crystal & space group & case & theory & remark & substitution energy [eV] \\
\hline
MoN & No. 156 & substitutional W impurity at the Mo site, 1 in 18 & r2SCAN+rVV10 & - & 0.38 \\
AlB2-type YB2 & P6/mmm & Ir substituting for Y, 1 in 8 & r2SCAN+rVV10 & - & 1.69 \\
GeSb$_2$Se$_2$Te$_2$ & No. 8 & substitutional As impurity at the Te site (next to 3 Sb), 1 in 12 & r2SCAN+rVV10 & - & 0.27 \\
WGe$_2$ & No. 139 & substitutional Sn impurity at the W site, 1 in 9 & SOGGA11 & - & 2.90 \\
Ga5Al2As7 & Imm2 & Ge substituting for Ga (site 3 of 3), 1 in 10 & r2SCAN+rVV10 & doubtful & 1.66 \\
perovskite YGaO3 & Pnma & Zn substituting for Ga, 1 in 8 & HSE06 hybrid DFT & - & 3.60 \\
Li2O & P42/mnm & N substituting for O, 1 in 8 & HSE06 hybrid DFT & - & 5.73 \\
Ti$_2$PdAl$_8$ & No. 123 & substitutional Mg impurity at the Ti site, 1 in 8 & optB88-vdW & doubtful: it includes the strain energy of another functional's geometry & 1.67 \\
HfFePtAl & No. 216 & substitutional Zn impurity at the Al site, 1 in 8 & r2SCAN+rVV10 & - & 1.00 \\
MgPt3 & Cmmm & Li substituting for Mg, 1 in 8 & MACE-MPA-0 (machine-learned potential) & - & 0.40 \\
chalcopyrite CuBS$_2$ & - & substitutional Br impurity at the S site, 1 in 16 & SOGGA & doubtful: it includes the strain energy of another functional's geometry & 2.04 \\
Ti$_{10}$Ge$_3$Si$_3$ & No. 38 & substitutional Sb impurity at the Si site (site 2 of 2), 1 in 6 & SCAN+rVV10 & doubtful: it includes the strain energy of another functional's geometry & 0.78 \\
Ba$_2$WO$_3$F$_4$ & No. 9 & substitutional P impurity at the O site (site 2 of 3), 1 in 12 & HSE06 hybrid DFT & - & 6.38 \\
La$_2$YNi & No. 99 & substitutional Fe impurity at the Ni site, 1 in 8 & HSE06 hybrid DFT & doubtful: it includes the strain energy of another functional's geometry & 2.42 \\
TiPdSi & No. 62 & substitutional Zr impurity at the Ti site, 1 in 8 & DFT (PBEsol) & - & -0.34 \\
BaCaS$_2$ & No. 194 & substitutional Pb impurity at the Ca site, 1 in 8 & optB88-vdW & doubtful: it includes the strain energy of another functional's geometry & 3.46 \\
TaSnPtS6 & P1 & Nb substituting for Ta, 1 in 4 & SevenNet-0 (machine-learned potential) & doubtful: it includes the strain energy of another functional's geometry & 0.38 \\
Mn$_3$Al$_4$ & No. 139 & substitutional Zn impurity at the Mn site (8-fold site), 1 in 15 & PET-OMat-S (machine-learned potential) & - & 1.38 \\
Ta2Si & I4/mcm & Hf substituting for Ta, 1 in 16 & HSE06 hybrid DFT & - & -0.09 \\
ScGaAlN$_3$ & No. 186 & substitutional P impurity at the N site (next to 3 Al and 1 Sc), 1 in 18 & r2SCAN+D3(BJ) & - & 1.79 \\
ZnMoO4 & P2/c & Hg substituting for Zn, 1 in 4 & r2SCAN+D3(BJ)-ATM & - & 3.14 \\
MgCd$_2$SSe$_2$ & No. 156 & substitutional Te impurity at the Se site (next to 3 Cd and 3 Mg), 1 in 18 & SG4 & doubtful: it includes the strain energy of another functional's geometry & 0.89 \\
Pt & - & Sb at a substitutional site, 1 in 27 & rev-vdW-DF2 & doubtful: it includes the strain energy of another functional's geometry & -0.63 \\
Ca2NbNi3As4 & C222 & Pb substituting for As (site 3 of 3), 1 in 12 & PET-OMAD-S (machine-learned potential) & - & 2.10 \\
rhombohedral RbLi2BiCl6 & R-3 & Sb at the Bi position (SbBi), 1 in 4 & r2SCAN+rVV10 & doubtful: it includes the strain energy of another functional's geometry & 0.75 \\
3R-MoS$_2$ & No. 160 & substitutional Ge impurity at the Mo site, 1 in 16 & r2SCAN+rVV10 & doubtful: it includes the strain energy of another functional's geometry & 5.29 \\
Ba$_2$NH & No. 160 & substitutional C impurity at the N site, 1 in 7 & DFT (PBEsol) & - & 3.95 \\
Pt$_5$S$_8$Se$_2$ & No. 164 & substitutional As impurity at the Se site, 1 in 6 & rev-vdW-DF2 & doubtful: it includes the strain energy of another functional's geometry & 0.51 \\
AgCuGa$_4$ & No. 123 & substitutional Pb impurity at the Ag site, 1 in 4 & r2SCAN meta-GGA & - & 0.68 \\
ε-Ti$_2$N & - & substitutional Ta impurity at the Ti site, 1 in 16 & HSE06 hybrid DFT & - & 0.64 \\
Sr$_2$CaAl$_9$ & No. 166 & substitutional Ba impurity at the Sr site, 1 in 8 & WC & doubtful: it includes the strain energy of another functional's geometry & 0.20 \\
ZrSn$_3$S$_5$Te$_3$ & No. 156 & substitutional As impurity at the S site (site 1 of 5), 1 in 15 & r2SCAN+SOC & doubtful: it includes the strain energy of another functional's geometry & 0.93 \\